Computed values

(0001)-oriented rhombohedral SrAg4Sb2 surface (No. 166), terminated by Ag over Ag and Sb by r²SCAN => surface energy 0.61 J/m²
sillenite Bi12TiO20, aluminum on the titanium site by r2SCAN with HSE06 band edges => unpaired electrons (charge +1) 0.00, unpaired electrons (charge 0) 1, unpaired electrons (charge -1) 0.00
tetragonal CuHg2GaS4 (No. 82), copper vacancy defect by r2SCAN with HSE06 band edges => transition level above valence band (0/-1) 0.02 eV, transition level below conduction band (0/-1) 0.95 eV
DyCoGa5 (P4/mmm), (101) surface, ending in Ga over Ga and CoGa by r²SCAN => work function 4.53 eV
silicon, indium interstitial migration, q = +1 by HSE => migration barrier (in all three dimensions) 1.25 eV
SrNiGe2 (Cmcm), (010) surface, ending in Ge over Sr by r²SCAN => surface energy 1.15 J/m²
MgCdTe2 (Pmc21), (010) surface, ending in CdTe over MgTe by r2SCAN+rVV10 => tensile surface stress averaged over directions 0.2 N/m
(010)-oriented monoclinic Ba2ZnO3 surface (No. 15), terminated by 2 Ba over 2 O by r²SCAN => filled surface states above valence top 0.41 eV, tensile surface stress averaged over directions 1.6 N/m
(100)-oriented Heusler ScNi2Ga surface, terminated by a half layer of Ni over ScGa by r²SCAN => work function 4.18 eV
cotunnite HfO2 (Pnma), Eu on Hf's site by r2SCAN with HSE06 band edges => emission width at 300 K (hole capture at charge -2) 0.50 eV
monoclinic NaGeTaO5 (No. 15), germanium–tantalum anti-site defect pair, charge: 0 by r²SCAN => energy to exchange two nearby atoms 1.37 eV
SrCu2GeS4 (P3221), (01-12) surface, ending in S over CuS, from the bulk band edges by r²SCAN => ionization potential 5.19 eV
cuprite (copper(I) oxide), nitrogen on the oxygen site neighboring chlorine on the oxygen site by HSE (remark: Cl_O–N_O can rearrange into a lower defect) => binding energy (positive if they attract) (Fermi level at the valence band's top) 0.50 eV, binding energy (positive if they attract) (Fermi level at mid-gap) 1.05 eV, binding energy (positive if they attract) (between neutral defects) 1.82 eV
triclinic C28H16Cu2FeN12 (No. 2), hydrogen vacancy defect, site 2i at 0.17 0.49 0.91 by r2SCAN+rVV10 with HSE06 band edges => unpaired electrons (charge +1) 0.00, unpaired electrons (charge 0) 1, unpaired electrons (charge -1) 0.00
(011)-oriented monoclinic yttrium pyrosilicate surface (No. 11), terminated by O over O, from the bulk band edges by HSE => ionization potential 8.92 eV
orthorhombic BaSiN2 (No. 64), silicon vacancy defect by r2SCAN with HSE06 band edges => unpaired electrons (charge +4) 0.00, unpaired electrons (charge +3) 1, unpaired electrons (charge +2) 0.00, unpaired electrons (charge +1) 1, unpaired electrons (charge 0) 0.00, unpaired electrons (charge -3) 1
(101)-oriented tetragonal AgCu2MnSe4 surface (No. 121), terminated by a half layer of Ag over Se by r²SCAN => surface energy 0.38 J/m²
carbon, calcium interstitial migration, diamond-cubic, q = +2, unpaired electrons: 2 by RPA+ on r2SCAN's orbitals (remark: In r2SCAN a form with the displaced host atom further from the guest, or the host further rearranged, lies up to 0.6 eV below the lowest compact form; If the spin changes on the way, to 0 unpaired electrons, the barrier in r2SCAN could be as low as 2.29 eV, or lower if opposite spins part; If the spin changes on the way, to 0 unpaired electrons, the barrier in HSE06 could be as low as 2.50 eV, or lower if opposite spins part; r2SCAN's own value at that k-point differs by 0.38 eV from that with the cell's usual sampling, so the defect's levels disperse or its state differs) => migration barrier (in all three dimensions) 2.76 eV
Zr2NiP1.5As0.5 (No. 194), random substitutional alloy by r²SCAN => energy of formation -1.35 eV per atom
(100)-oriented Gd2S3-type yttria surface (No. 62), terminated by O over 2 O by r²SCAN => surface energy 0.91 J/m² [experimental value: Y2O3 (cubic, Ia-3): mean surface energy 1.66 J/m² (surface enthalpy)]
cubic sodium thioarsenite (No. 198), sodium-on-arsenic antisite defect by HSE => transition level above valence band (+2/0) 1.15 eV, transition level below conduction band (+2/0) 2.28 eV, transition level above valence band (0/-2) 1.78 eV, transition level below conduction band (0/-2) 1.65 eV
orthorhombic CdBeSe2 (No. 33), selenium vacancy defect, site 4a at 0.11 0.15 0.6 by r2SCAN with HSE06 band edges => transition level above valence band (+2/0) 1.18 eV, transition level below conduction band (+2/0) 1.64 eV
(110)-oriented orthorhombic YBO2Te surface (No. 36), terminated by Te over Y, from the bulk band edges by HSE => ionization potential 5.15 eV
monoclinic HZO (No. 7), titanium on the hafnium site neighboring scandium on the hafnium site, an ordered alloy by HSE (remark: shallow levels aren't counted) => lowest stable charge -3 e
ZnInGaO4 (R3m), Ir on In's site by r2SCAN with HSE06 band edges => emission width at 300 K (hole capture at charge 0) 0.53 eV
BN, Ag migration by the interstitial mechanism, zinc-blende, charge +1 by CCSD(T) embedded in RPA+ (remark: this method missed its lab check) => migration barrier (in all three dimensions) 1.48 eV
La3Ni13B2 (P6/mmm), dilute Ca solute by r²SCAN (remark: it replaces La; with a chemical potential of -1.03 eV for the replaced atom) => heat of solution from its element -0.96 eV
tetragonal AgCd2InSe4 (No. 121), tin on the indium site by r2SCAN+rVV10 with HSE06 band edges => transition level above valence band (+1/0) 1.18 eV, transition level below conduction band (+1/0) 0.01 eV
(211)-oriented spinel tin nitride surface, terminated by a half layer of Sn2N4 over N by r²SCAN => outer atoms move out from slab middle (Sn) 0.05 Å
beta-silicon nitride, phosphorus on the silicon site by HSE (remark: shallow levels aren't counted) => highest stable charge 1 e
monoclinic Nb7Se12 (No. 12) by r2SCAN+rVV10 => nearest neighbours (Nb–Se) 2.59 Å
GaRuSbO6 (P42nm), (100) surface, ending in 3 O over GaRuSb by r²SCAN => surface energy 1.54 J/m²